Computed values

[ωB97M-V//ωB97X-D3(BJ)] gas-phase dissociation PtCp(OH) → Pt(OH) + Cp (remark: not checked against measurements): bond dissociation energy at 0 K = 3.28 eV
[ωB97M-V//ωB97X-D3(BJ)] gas-phase dissociation TaO(OMe)2 → Ta(OMe)2 + O (remark: not checked against measurements; a ground state's spin is unsure): bond dissociation energy at 0 K = 7.53 eV
[r2SCAN-D4//ωB97X-D3(BJ)] reaction ZrH₄(g) → ZrH₃(g) + H(g) (remark: not checked against measurements): bond dissociation energy at 0 K = 2.98 eV
[B2GP-PLYP-D3(BJ)//ωB97X-D3(BJ)] unimolecular gas-phase decomposition of GeH₂(GeH₃) to GeH₂ + GeH₃ (remark: not checked against measurements): bond dissociation energy at 0 K = 2.00 eV